crystal & space group & case & functional & remark & result \\
\hline
Ta₂Nb₃TiC₆ & Pm & uniaxial [010] strain of -3.6% & DFT (PBEsol) & - & density of electronic states g(E) within roughly 0.4 eV on either side of the Fermi level 0.334 states/eV per atom; strain energy per atom 24.51 meV atom⁻¹; σ (uniaxial, tension positive) -19.93 GPa \\
MgAuP & Pnma & - & revPBE & - & density of electronic states g(E) within roughly 0.4 eV on either side of the Fermi level 0.148 states/eV per atom \\
Ni₄SiGe₃ & Pmn2₁ & +3% [001] uniaxial strain, lateral dimensions fixed & DFT (PBEsol) & - & density of electronic states g(E) within roughly 0.4 eV on either side of the Fermi level 0.317 states/eV per atom \\
MnRuCo₂Pt₂Ni₂ & P4/mmm & - & DFT (PBEsol) & - & density of electronic states g(E) within roughly 0.4 eV on either side of the Fermi level 1.155 states/eV per atom; spin polarization near the Fermi level -7.53 %; maximum spin magnetic moment on a single atom 3.383 Bohr magnetons \\
MnZnPI & Cm & (010) biaxial strain, ε = +1.5% & DFT (PBE) & - & density of electronic states g(E) within roughly 0.4 eV on either side of the Fermi level 0.175 states/eV per atom; maximum spin magnetic moment on a single atom 3.928 Bohr magnetons; strain energy per atom 1.525 meV atom⁻¹; average in-plane normal stress (+ tensile, − compressive) 0.675 GPa \\
CoNi₃Si₈ & Pmmm & at a pressure of 15 GPa & DFT (LDA) & doubtful & density of electronic states g(E) within roughly 0.4 eV on either side of the Fermi level 0.148 states/eV per atom \\
ZrPt₃Se₈ & P2/m & at a pressure of 6 GPa & r2SCAN+rVV10 & - & density of electronic states g(E) within roughly 0.4 eV on either side of the Fermi level 0.244 states/eV per atom \\
W6ZnSiSe6 & P-6 & - & revPBE & - & density of electronic states g(E) within roughly 0.4 eV on either side of the Fermi level 0.321 states/eV per atom \\
SnGe₃Si₂P₈ & Pm & - & DFT (LDA) & - & density of electronic states g(E) within roughly 0.4 eV on either side of the Fermi level 0.193 states/eV per atom \\
FeNiSSe & Pmm2 & +2% (001) biaxial strain, out-of-plane dimension fixed & rev-vdW-DF2 & - & density of electronic states g(E) within roughly 0.4 eV on either side of the Fermi level 0.743 states/eV per atom; maximum spin magnetic moment on a single atom 2.058 Bohr magnetons; strain energy per atom 5.075 meV atom⁻¹; average in-plane normal stress (+ tensile, − compressive) 2.418 GPa \\
GaVTe₄ & P2/m & uniaxial [001] strain of -0.5% & PBE+D3(BJ) & - & density of electronic states g(E) within roughly 0.4 eV on either side of the Fermi level 0.593 states/eV per atom; maximum spin magnetic moment on a single atom 1.144 Bohr magnetons \\
PbGe₁₅ & P3m1 & - & DFT (PBEsol) & - & density of electronic states g(E) within roughly 0.4 eV on either side of the Fermi level 0.113 states/eV per atom \\